DFT results

Formula, System, Method, Remark, Result
pristine Ru(0001), "tetrakis(dimethylamido)hafnium adsorbed on a full inhibitor layer of chlorotrimethylsilane (bound by SiMe3Cl → SiC3H8Cl* + ½ H2; 2.5 per nm²), less one molecule per cell,, 1.57 nm² cell", rev-vdW-DF2//r2SCAN+rVV10, "not checked against measurements; the inhibitors move aside, over an unknown barrier", molecular ΔE_ads (negative for binding) -1.95 eV
wurtzite-type CoO(0001) surface with a bridging OH coverage of 5.7 nm⁻² (model of the native oxide of Co), "reaction C4H9S* + H2O → BuSH + OH* at a full inhibitor layer of butanethiol (bound by BuSH + OH* → C4H9S* + H2O; 5.7 per nm²), 1.40 nm² cell", r2SCAN+rVV10, -, zero-point correction to the TS energy referenced to the separated reactants -0.03 eV
alpha-cristobalite SiO₂(101) with 4.9 surface hydroxyls per nm² present as single silanols, "bis(ethylbenzene)molybdenum adsorbed, 1.63 nm² cell, gas at 10 Pa", transition-state theory on rev-vdW-DF2//r2SCAN+rVV10, not checked against measurements, "base-10 logarithm of the equilibrium fractional coverage of the intact adsorbate at 250 °C, without reactions -6.7"
pristine Cu(111), "tetrakis(dimethylamido)hafnium adsorbed on a full inhibitor layer of butyltrihydroxysilane (bound by Si(nBu)(OH)3 → SiC4H11O3* + ½ H2; 5.4 per nm²), 1.48 nm² cell", r2SCAN+rVV10, the reference layer relaxed to a lower form, d_min(Hf_molecule–H_inhibitor) 3.00 Å; z-position of the precursor Hf relative to the top heavy atom of the undisturbed layer 3.8 Å; net Bader charge of the adsorbed molecule 0.02 e
pristine Mo(110), "MoO2Cl2 adsorbed on a full inhibitor layer of 1,3-diisopropylimidazol-2-ylidene (bound by IiPr → C9H15N2* + ½ H2; 2.0 per nm²), 1.54 nm² cell", r2SCAN+rVV10, "the adsorbed precursor is ionized, so this holds only at about one per cell; the reference layer relaxed to a lower form", d_min(Mo_molecule–H_inhibitor) 2.83 Å; z-position of the precursor Mo relative to the top heavy atom of the undisturbed layer 0.6 Å; net Bader charge of the adsorbed molecule -0.80 e
W(110) + (2×1)-O(3-fold hollow) at θ = 1/2, "tetrakis(dimethylamido)hafnium adsorbed on a full inhibitor layer of butanethiol (bound by BuSH → C4H9S* + ½ H2; 5.3 per nm²), less one molecule per cell,, 1.70 nm² cell", rev-vdW-DF2//r2SCAN+rVV10, not checked against measurements; the reference layer relaxed to a lower form, molecular ΔE_ads (negative for binding) -0.53 eV
bare TiN(100), "reaction [C4H9S]* + GaMe3 → Me* + [C4H9S]GaMe2 (GaMe3 = trimethylgallium) at a full inhibitor layer of butanethiol (bound by BuSH → C4H9S* + ½ H2; 5.6 per nm²), 1.78 nm² cell, gas at 10 Pa", transition-state theory on r2SCAN+rVV10, "not checked against measurements; from a constrained structure, not a true saddle; in the adsorbed product the ligand only bridges to the surface; its electronic state is in doubt; the products lie above the transition state; the reference layer relaxed to a lower form; the separated products may be too high; the top may be a constrained point on the way into the layer; with estimated vibrations", "log10 of the net rate per site in s⁻¹ at 150 °C, ignoring competing reactions -21.8; log10 of the net rate per site in s⁻¹ at 250 °C, ignoring competing reactions -16.8; log10 of the net rate per site in s⁻¹ at 350 °C, ignoring competing reactions -14.1"
"non-crystalline HfO₂ with 6.7 OH nm⁻², on which O-H* + MoO₂Br₂ → O-MoO₂Br* + HBr has taken place", "H2 adsorbed, 1.19 nm² cell, gas at 10 Pa", transition-state theory on r2SCAN+rVV10, not checked against measurements; one patch of a glass that a learned potential made, "base-10 logarithm of the equilibrium fractional coverage of the intact adsorbate at 250 °C, without reactions -7.5"